{"compound": "Cu-for-Ta substitution in amorphous Ta50Si20N30", "system": "average over sites", "method": "r2SCAN", "remark": "a learned potential made the glass", "QTAIM charge of Cu [e]": 0.06, "volume enclosed by the zero-flux surfaces around Cu [Å3]": 13.0, "local moment on the Cu atom [μB]": 0.0, "separation of the copper atom from its closest neighbor [angstrom]": 2.03}
{"compound": "Cu(100) (clean surface)", "system": "surface Cu atom (bonded to H and 8 Cu, and to Si of the adsorbate; 0.1 Å above the adsorbate-free surface's top heavy atom; Cu-Cu 2.45 to 2.68 Å, Cu-adsorbate Si 2.41 Å) beside reacted SiH4 (split into SiH2 (on Cu) and 2 × H (on Cu)), adsorbed at an areal density of 0.99/nm²", "method": "r²SCAN on r²SCAN+rVV10 geometries", "remark": "other products may be lower", "Bader charge on Cu in the ground state [e]": 0.08, "Bader charge on Cu in the core-hole state, including the charge of the hole [e]": 0.57}